Formula	System	Method	Remark	log10(R_W(110)/R_Si₃N₄) for uptake at 150 °C	log10(R_W(110)/R_Si₃N₄) for uptake at 250 °C	log10(R_W(110)/R_Si₃N₄) for uptake at 350 °C
bare W(110) surface versus an amorphous Si₃N₄ surface with 4.3 NH₂ per nm² and 4.3 NH per nm²	initial uptake of HfCl4 after the inhibitor (dimethylamino)dimethyl(octyl)silane (100 Pa; a layer with a one-molecule gap in each cell wherever it stays), precursor supplied at 10 Pa	transition-state theory on rev-vdW-DF2//r²SCAN+rVV10 (no better than guessing on published processes)	this method missed its lab check on sticking probabilities; first steps on ideal surfaces, not a film's selectivity; one patch of a glass that a learned potential made; the slab has a lower form; this approach missed its lab check on selectivity; uptake on Si3N4 may be too high; uptake on W(110) may be too high	0.0	0.0	0.0